Simulation summary

- InF3 (space group R-3c, rhombohedral), In-site Zn (Zn_In), 1 in 8: r²SCAN unit-cell edge length a 5.184 Å, unit cell dimension c 14.59 Å, average of the 6 shortest interatomic distances from the doping site 1.962 Å, change in average atomic volume -3.179 %
- Li5NaCl4Br2 (space group C2/m, monoclinic): PET-MAD-S 1.6 (machine-learned potential) formation energy per atom -1.99 eV atom⁻¹
- Nb3TiC2N2 (space group P-6m2, hexagonal), neutral C vacancy (V_C), 32-atom cell: PBE average nearest-neighbor outward relaxation at the defect site 0.034 Å, largest atomic shift in the host crystal 0.084 Å
- Ga2In2P3As (space group Amm2, orthorhombic): r²SCAN unit-cell edge length a 4.046 Å, b 8.064 Å, unit cell dimension c 11.53 Å, calculated density 4.741 g/cm^3, average nearest-neighbour interatomic distance 2.438 Å, mean interatomic distance between gallium and its 4 nearest neighbouring atoms 2.413 Å
- TiVNb2O8 (space group C222): PBE (remark: doubtful: it includes the strain energy of another functional's geometry) formation energy per atom -2.63 eV atom⁻¹
- NbWMo (space group Fmm2), (010) surface, 4.6 Å film: PBE γ_surf 2.69 J/m²
- Ge2PBr (space group Pmn21, orthorhombic): rev-vdW-DF2 unit-cell edge length a 3.766 Å, b 11.00 Å, unit cell dimension c 4.523 Å, calculated density 4.539 g/cm^3, average nearest-neighbour interatomic distance 2.501 Å, mean interlayer distance 11.00 Å
- reidite (ZrSiO4), (001) face, 5.2 Å film: rigid-ion Morse (force field) γ_surf 1.68 J/m²
- InAlNSb (space group P3m1), (11-20) surface, 5.9 Å film: r2SCAN+SOC ionization potential (IP) 4.86 eV
- Hf4CN3 (space group R-3m), neutral N vacancy (site 1 of 2), 32-atom cell: PBEsol average nearest-neighbor outward relaxation at the defect site 0.036 Å, largest atomic shift in the host crystal 0.041 Å
- IrRu2 (space group P-3m1, trigonal), (0001) face, 13.2 Å film: PBEsol DOS within ~0.2 eV of E_F 1.165 states/eV per atom
- Al4CuRu (space group I422, tetragonal): PET-OMAD-S (machine-learned potential) lowest Γ-point phonon frequency excluding acoustic modes (imaginary reported as negative) 142.1 cm-1
- AlGa2In2P5 (space group Cm, monoclinic), neutral Al-on-P antisite (Al_P) (next to 4 In), 30-atom cell, from the pure elements: PET-OMat-S+D3(BJ) (machine-learned potential) E_f 2.56 eV
- Cr2SeTe (space group P4mm): rev-vdW-DF2 atomic volume 20.2 A^3/atom
- Ni (space group Fm-3m), (001) surface, 19.3 Å film: PBE γ_surf 2.22 J/m²; vs experimental value: Ni (Fm-3m): mean surface energy = 1.94 J/m² (at melting point, in vacuum, zero creep)
- Bi2Sb2SeTe5, nanosheet: WC ionization potential (IP) 5.17 eV